r²SCANh gives LiCuMg$_{28}$Al$_2$O$_{32}$ (space group Cmmm) a V/N of 9.1 Å^3/atom. HSE06+D3 gives CuGaSnS$_4$ (space group I$\bar{4}$) a V/N of 21.0 Å^3/atom. r²SCAN gives NaAu$_2$Si (space group Pnma) a V/N of 18.7 Å^3/atom. PBEsol predicts that TiMn$_2$B$_4$ (space group Immm) has a V/N of 8.2 Å^3/atom. HSE06+D3 gives wurtzite-stannite Cu$_2$HgSiS$_4$ a V/N of 18.7 Å^3/atom. r²SCAN gives NbMo$_2$B$_4$ (space group Immm) a V/N of 9.8 Å^3/atom. r²SCAN predicts that Ca16NiSi7O32 (space group Cm) has a V/N of 13.8 Å^3/atom. r²SCAN+rVV10 gives MnGe$_2$I$_6$ (space group P$\bar{3}$1m) a V/N of 34.9 Å^3/atom. r²SCAN+rVV10 predicts that Ca$_3$TiO$_5$ (space group I4/mcm) has a V/N of 12.9 Å^3/atom. r²SCAN+rVV10 predicts that InAlTe$_2$ (space group I4/mcm) has a V/N of 30.3 Å^3/atom. r²SCAN gives PbGe$_7$ (space group P$\bar{4}$3m) a V/N of 24.9 Å^3/atom. HSE06 gives CdGaSbTe (space group R3m) a V/N of 31.9 Å^3/atom. r²SCAN+D4 gives As$_2$SeS$_2$ (space group P2$_1$/c) a V/N of 24.5 Å^3/atom. r²SCAN predicts that Ba2PbO3 (space group P21/c) has a V/N of 21.0 Å^3/atom. PBEsol predicts that ZrNb2C3 (space group Immm) has a V/N of 11.5 Å^3/atom. r²SCAN predicts that Ba$_2$Ni$_2$Hg (space group Cmmm) has a V/N of 27.4 Å^3/atom.